With B3LYP-D4/C-PCM with 12 explicit outer waters, we obtain for the aqueous [In(C5H8NO2)(H2O)4]²⁺ ion (octahedral, singlet, ligand bound by 1 amine N and 1 carboxyl O; ligand, in any protonation state: L-prolinate) a dav(In–O_carboxyl) of 2.176 Å, an In–N(ligand amine) distance (mean) of 2.255 Å, a mean In–O(H2O) bond length of 2.199 Å, a number of hydrogen bonds donated to outer-sphere water molecules of 7 and a number of hydrogen bonds accepted from outer-sphere water molecules of 2.